DFT results

With r2SCAN+rVV10, we obtain for the reaction Al* + 3 F* + HNMe2(g) → AlF2(NMe2)(g) + HF(g) at the added Al atom (originally bonded to 5 F) on α-AlF3(01-12) with one added AlF3 unit (1.92 nm² cell) (remark: this method missed its lab check on which materials etch) a ΔE_overall per atom removed of 4.40 eV. Calculations on the reaction Zr* + 4 F* + 3 Hacac(g) → Zr vacancy + ZrF(acac)3(g) + 3 HF(g) at a top Zr atom (originally bonded to already come out onto the surface, 6.4 Å from its site, and has 6 F) on fluorine-terminated m-ZrO2(-111) with a F surface density of 18.0 nm⁻² (1.33 nm² cell of a rebuilt version of the surface) with rev-vdW-DF2//r2SCAN+rVV10 (remark: r2SCAN+rVV10 missed its lab check on which materials etch; the surface has many rebuilt forms, and lower ones may exist; the surface is metastable, as it has a lower form) yield a ΔE_overall per atom removed of 2.11 eV. With HSE06-D3(BJ)//r2SCAN+rVV10, we obtain for the reaction Al* + 3 F* + 2 pyridine(g) → Al vacancy + AlF3(py)2(g) (py = pyridine) at a top Al atom (originally bonded to 3 F and 3 O) on fluorinated α-Al2O3(0001), with 10.2 F per nm² (in a rebuilt form of the surface, 1.37 nm² cell) (remark: not checked against measurements; the starting site has a lower form; the surface has many rebuilt forms, and lower ones may exist) a ΔE_overall per atom removed of 1.80 eV. Calculations on the reaction Zr* + 4 F* + 2 C2H6(g) → Zr vacancy + ZrF2(C2H5)2(g) + 2 HF(g) at a top Zr atom (originally bonded to 6 F) on (-111) surface of β-ZrF4 (1.80 nm² supercell) with ωB97M-V//r2SCAN+rVV10 (remark: r2SCAN+rVV10 missed its lab check on which materials etch) yield a ΔE_overall per atom removed of 7.67 eV. Calculations on the reaction Hf* + 4 F* + 4 H2(g) → Hf vacancy + HfH4(g) + 4 HF(g) at a top Hf atom (originally bonded to 6 F) on HfF4(100) (1.52 nm² cell) with ωB97M-V//r2SCAN+rVV10 (remark: r2SCAN+rVV10 missed its lab check on which materials etch) yield a ΔE_overall per atom removed of 12.70 eV. With HSE06-D3(BJ)//r2SCAN+rVV10, we obtain for the reaction Hf* + 4 F* + HI(g) → Hf vacancy + HfF3I(g) + HF(g) at a top Hf atom (originally bonded to 5 F and 1 O) on amorphous HfO2 surface with an F coverage of 6.7 nm⁻² (1.19 nm² supercell) (remark: r2SCAN+rVV10 missed its lab check on which materials etch; one patch of a glass that a learned potential made; the surface is metastable, as it has a lower form) a ΔE_overall per atom removed of 4.20 eV. Calculations on the reaction Hf* + 4 F* + HNMe2(g) → Hf vacancy + HfF3(NMe2)(g) + HF(g) at a top Hf atom (originally bonded to 6 F) on amorphous HfF4 (1.39 nm² cell) with r2SCAN+rVV10 (remark: this method missed its lab check on which materials etch; one site of one small amorphous model) yield a ΔE_overall per atom removed of 4.10 eV.